Computed values

Formula; Space group; Method; Remark; Largest lasting moment of a d shell in the paramagnet [μB]; Largest instantaneous moment of a d shell [μB]; Mass enhancement of the quasiparticles
Fe2Ga2Ge; No. 12; PBEsol+DMFT; "not the ground state; doubtful: the result may owe much to the strain of another method's geometry"; 1.176; 2.009; 2.656